Calculated properties

Calculations on Mn6Al2BC (space group R-3m) with DFT (PBEsol) yield a total magnetic moment per atom of 0.91 μ_B/atom.
With DFT (r2SCAN), we obtain for the mercury chromium nickel oxide Hg5CrNi2O8 (space group P4/mmm) a total magnetic moment per atom of 0.40 μ_B/atom.
Calculations on Fe3GeO4 (space group I-42m) with DFT-LDA (remark: not the ground state) yield a total magnetic moment per atom of 1.50 μ_B/atom.
With M06-SX, we obtain for wolframite-type nickel molybdate (space group P2/c) a total magnetic moment per atom of 0.33 μ_B/atom.